rVV10 gives CuScP₂Se₆ in R3 a formation enthalpy of -0.5 eV atom⁻¹. r²SCAN+U predicts that CrOF in Pnma has a maximum local magnetic moment of 2.31 μB, a spontaneous magnetization of 0.00 T and a ferromagnetic stabilization energy relative to the lowest competing magnetic order of -11 meV per magnetic atom. DFT (r2SCAN) predicts that ordered K₀.₆Na₂.₄IF₂ in P4/mmm has a density of 3.19 g cm⁻³, an E_compound − E_competing phases of 50 meV per atom and a cohesive energy of 3.47 eV atom⁻¹. r²SCAN+rVV10 gives NiHf₂Te₂ in P3̄m1 a magnetic moment per atom of 0.0 μB per atom. DFT (r2SCAN) gives CsCuSO₄ in F4̄3m a density of 3.69 g cm⁻³, an E_compound − E_competing phases of 107 meV per atom and a cohesive energy of 4.14 eV atom⁻¹. r²SCAN+U gives Na₃MnScO₃F₂ in P3m1 a magnetic moment per atom of 0.0 μB per atom. DFT (r2SCAN) gives CaMgMnN₂ in P3̄m1 a magnetic moment per atom of 0.0 μB per atom. r²SCAN linear response predicts that KMn₄AsS₃ in Amm2 (transition: Néel) has a Curie-Weiss temperature from linear response of -2711 K, an energy width of the spin-wave dispersion from a linear-response (LR) calculation of 174 meV and a spin-wave velocity (linear response) of 46.3 km/s. r²SCAN+U, with Yb²⁺ and U = 5 eV predicts that Li₅Yb₂BiSb₂ in I4mm (U: 5, valence: 2) has an electronic band gap from Hubbard-corrected r2SCAN with 4f states included of 0.81 eV. hybrid DFT (HSE06) gives KCu₄Br₅ in I4̄ a formation enthalpy of -0.8 eV atom⁻¹. DFT (r2SCAN) predicts that CuHgO₂ in P2₁/c has a magnetic moment per atom of 0.0 μB per atom. hybrid DFT (HSE06) predicts that Hg₃O₂I in P1̄ has a calculated band gap of 1.0 eV. r²SCAN+rVV10 gives GdI₂Cl in C2/m a maximum local magnetic moment of 6.95 μB, a spontaneous magnetization of 0.00 T and a ferromagnetic stabilization energy relative to the lowest competing magnetic order of -1 meV per magnetic atom. DFT (r2SCAN) gives KHf₂N₃ in I4/mmm a density of 7.93 g cm⁻³ and a cohesive energy of 6.26 eV atom⁻¹. DFT (r2SCAN) predicts that BaAg₂(CN)₄ in I4/mmm has a formation enthalpy of 0.0 eV atom⁻¹. r²SCANh predicts that Sr₂BiScO₆ in P2₁/c has a calculated minimum direct energy gap of 3.71 eV, a calculated E_g^SOC of 3.66 eV, a density of 6.37 g cm⁻³ and an E_compound − E_competing phases of -60 meV per atom.